Zr5HfN6 (P2/m), neutral oxygen interstitial (O_i), relative to the pure elements, supercell of 24 atoms | MACE-MPA-0 (machine-learned potential) | ΔE_f: -0.38 eV
LiH2OBr (Cmcm), neutral oxygen self-interstitial (O_i), relative to the pure elements, supercell of 40 atoms | DFT-PBEsol | ΔE_f: 0.55 eV
HfTa4C5 (R-3m), neutral Hf vacancy, 40-atom cell, from the pure elements | DFT-PBEsol | ΔE_f: 6.49 eV
beta-tin nitride, neutral lithium interstitial (Li_i), nitrogen-rich, 28 atoms/cell | DFT-PBE | ΔE_f: -1.08 eV